DFT results

| compound | space group | system | method | result |
|---|---|---|---|---|
| V3Rh5 | No. 38 | - | PBEsol | density of states N(E) averaged over approximately E_F ± 0.4 eV 0.999 states/eV per atom; Hill shear modulus 124.7 GPa; VRH Young's modulus 324.0 GPa; ν_VRH 0.299; isotropic aggregate V_P 6.443 km s⁻¹; v_t (polycrystal) 3.448 km s⁻¹ |
| CrTiZrN3 | No. 107 | neutral Cr on the Zr site (Cr(Zr)), supercell of 30 atoms | PBEsol | density of states N(E) averaged over approximately E_F ± 0.4 eV 0.380 states/eV per atom; DOS spin polarization near E_F -8.68 %; total spin moment per cell 13.22 Bohr magnetons; largest single-site spin moment (m_max) 2.171 Bohr magnetons |
| YNi3AuB | No. 162 | - | optB88-vdW | density of states N(E) averaged over approximately E_F ± 0.4 eV 0.462 states/eV per atom |
| Sc7Si2Te2 | Imm2 | P substituting for Te (7-fold site), 1 in 6 | PBEsol | density of states N(E) averaged over approximately E_F ± 0.4 eV 1.011 states/eV per atom |
| MnFe4B2P | No. 69 | Se atom occupying a P lattice site (Se(P)), substitution level 1/4 | PBEsol | density of states N(E) averaged over approximately E_F ± 0.4 eV 0.861 states/eV per atom; DOS spin polarization near E_F -23.19 %; total spin moment per cell 31.63 Bohr magnetons; largest single-site spin moment (m_max) 1.986 Bohr magnetons |
| Mg4PdBi | C2/c | neutral Mg vacancy (4-fold site), 24-atom cell | optB88-vdW | density of states N(E) averaged over approximately E_F ± 0.4 eV 0.335 states/eV per atom |
| Cu2VS4 | - | Cl atom occupying a S lattice site (Cl(S)) in a sheet, substitution level 1/16 | vdW-DF-cx | density of states N(E) averaged over approximately E_F ± 0.4 eV 0.569 states/eV per atom |
| Y4AsPSe2 | No. 10 | - | r2SCAN+SOC | density of states N(E) averaged over approximately E_F ± 0.4 eV 0.312 states/eV per atom |
| CsCl-type TiRu | - | Cd atom occupying a Ru lattice site (Cd(Ru)), substitution level 1/16 | HSE06 | density of states N(E) averaged over approximately E_F ± 0.4 eV 0.199 states/eV per atom |
| ZrTiPd2Cu2In2 | No. 115 | - | r2SCAN+rVV10 | density of states N(E) averaged over approximately E_F ± 0.4 eV 0.434 states/eV per atom |
| WRhPt14 | No. 123 | neutral Rh on the Pt site (Rh(Pt)) (site 5 of 5), supercell of 32 atoms | r2SCAN+SOC | density of states N(E) averaged over approximately E_F ± 0.4 eV 1.129 states/eV per atom |
| CuAl2O4 spinel | - | Ag atom occupying a Cu lattice site (Ag(Cu)), substitution level 1/4 | PBEsol | density of states N(E) averaged over approximately E_F ± 0.4 eV 0.497 states/eV per atom; DOS spin polarization near E_F -56.23 %; total spin moment per cell 3.915 Bohr magnetons; largest single-site spin moment (m_max) 0.684 Bohr magnetons |
| MnAg2Au6Cu2 | No. 12 | - | PBEsol | density of states N(E) averaged over approximately E_F ± 0.4 eV 0.312 states/eV per atom; DOS spin polarization near E_F -8.86 %; largest single-site spin moment (m_max) 4.014 Bohr magnetons; MnAu8Cu2–MnAg8Cu2 mixing energy (C2/m endmembers as reference) -16.74 meV per atom |
| Zr5S8 | No. 166 | neutral missing S atom (v(S)) (3-fold site), supercell of 26 atoms | r2SCAN | density of states N(E) averaged over approximately E_F ± 0.4 eV 0.453 states/eV per atom |
| Ta5Ni4P4 | P-1 | - | OFR2 | density of states N(E) averaged over approximately E_F ± 0.4 eV 0.402 states/eV per atom |
| CaLa2In9 | No. 123 | neutral missing In atom (v(In)) (site 4 of 4), supercell of 24 atoms | r2SCAN | density of states N(E) averaged over approximately E_F ± 0.4 eV 0.500 states/eV per atom |